Computed values

Calculations on In_Ga substitutional defect at a 30° Shockley partial with Ga core in GaP (gallium(III) phosphide) (F-43m) (Burgers vector 1/6⟨112⟩, line along ⟨110⟩, glide plane (111), core structure: glide set, with its core atoms paired along the line, one defect per 15.4 Å of line) with r2SCAN meta-GGA yield a d_NN(In) at the dislocation core, q = 0 of 2.52 Å, a q_Löwdin(In) at the dislocation core, defect charge q = 0 of 0.34 e, a separation between the most favourable binding site and the centre of the dislocation core in charge state 0 of 3.1 Å and an excess Voronoi volume of its most stable site in the clean dislocation core, for charge state 0 of 5.1 %.